Computed values

IrCoCuAl in F-43m, (110) surface, 6.2 Å film / DFT-r2SCAN / E_vac − E_F: 4.88 eV
intermetallic Mg2Sc3Cu in P4/mmm, No. 123, (110) surface plane, 4.6 Å film / DFT-PBEsol / E_vac − E_F: 3.37 eV
intermetallic BaPdGa, slab model of the (110) surface, about 10 Å thick (on the ordered crystal's own axes), with La for the outermost Ba / HISS / E_vac − E_F: 2.68 eV
intermetallic NbRh, slab model of the (001) surface, about 11 Å thick, with V for the outermost Nb / optB86b-vdW+SOC / E_vac − E_F: 4.62 eV
intermetallic Ti4TaRu in C2/m, No. 12, (010) surface plane, 11.1 Å film / DFT-PBEsol / E_vac − E_F: 4.48 eV
lutetium scandium oxide LuScO2 in R-3m, No. 166, (11-20) surface plane, 8.6 Å film / DFT-r2SCAN / E_vac − E_F: 2.61 eV
intermetallic IrCo in I41/amd, No. 141, (001) surface plane, 5.6 Å film / DFT-r2SCAN (remark: doubtful) / E_vac − E_F: 5.20 eV
FePt2 in I4/mmm, (001) surface, 17.0 Å film / MS-B86bl / E_vac − E_F: 5.06 eV
moly disilicide, slab model of the (101) surface, about 12 Å thick, with As for the outermost Si / DFT-HSE06 / E_vac − E_F: 4.75 eV
intermetallic Ba3Mg2 in P4/mmm, No. 123, (101) surface plane, 8.4 Å film / DFT-PBEsol / E_vac − E_F: 2.63 eV
Ti2VCN2 in I4/mmm, No. 139, (001) surface plane, 12.7 Å film / DFT (LDA) / E_vac − E_F: 3.53 eV
intermetallic SrTiSn3 in P63/mmc, No. 194, (11-20) surface plane, 10.4 Å film / vdW-DF-cx / E_vac − E_F: 3.89 eV
CsRu2As2 in I4/mmm, (101) surface, 15.5 Å film / r²SCAN+D3(BJ)-ATM / E_vac − E_F: 3.92 eV
intermetallic Mg3Y3Au2Cu in P-62m, No. 189, (10-10) surface plane, 19.6 Å film / DFT-PBEsol / E_vac − E_F: 3.31 eV
NaZr2AsTe2 in R-3m, (11-20) surface, 5.9 Å film / HISS+SOC (remark: doubtful: this k-mesh is coarse for a metal) / E_vac − E_F: 3.99 eV
cobalt platinum germanide CoPt2Ge4 in C2/m, No. 12, (110) surface plane, 9.5 Å film / DFT-PBEsol / E_vac − E_F: 4.66 eV
intermetallic Au8AgZn6, slab model of the (0001) surface, about 11 Å thick (on the ordered crystal's own axes), with Pd for the outermost Au / WC (remark: doubtful: the k-mesh, or the interpolation on it, may be too coarse) / E_vac − E_F: 4.55 eV
Ta2Nb2CN3 in P-3m1, No. 164, (11-20) surface plane, 6.1 Å film / HSE12 / E_vac − E_F: 3.67 eV
Sc4CNO2 in I4/mmm, No. 139, (100) surface plane, 11.2 Å film / DFT-PBEsol (remark: doubtful) / E_vac − E_F: 2.51 eV
ordered TaW0.2Mo0.8 in P4/mmm, No. 123, (110) surface plane, 4.5 Å film / DFT-HSE06 / E_vac − E_F: 4.65 eV
intermetallic Cu2Sn3, slab model of the (0001) surface, about 8 Å thick / DFT-HSE06 (remark: doubtful: this k-mesh is coarse for a metal) / E_vac − E_F: 4.03 eV
intermetallic NbW4Mo in P3m1, No. 156, (11-20) surface plane, 9.0 Å film / DFT-PBEsol / E_vac − E_F: 4.76 eV
calcium platinum hydride CaPtH4, slab model of the (001) surface, about 10 Å thick (on the ordered crystal's own axes), with Cl for the outermost H / DFT-r2SCAN (remark: doubtful) / E_vac − E_F: 4.19 eV
intermetallic TiAu2Zn2 in Cmcm, No. 63, (001) surface plane, 4.3 Å film / DFT-HSE06 / E_vac − E_F: 4.43 eV